DFT results

Ga4C3 [R-3m, no. 166]
functional: HISS
average volume per atom: 12.1 Å³ per atom

Ni2In3 [P-3m1, no. 164]
functional: DFT (r2SCAN)
D(E) averaged from about 0.2 eV below to about 0.2 eV above E_F: 0.313 states/eV per atom
direction-averaged Drude plasma frequency: 5.209 eV
bare in-plane plasma frequency ω_p,ab: 5.581 eV
unscreened plasma frequency along c: 4.371 eV
direction-averaged ρλ: 14.45 10⁻¹⁶ Ω m²
in-plane ρλ product: 12.81 10⁻¹⁶ Ω m²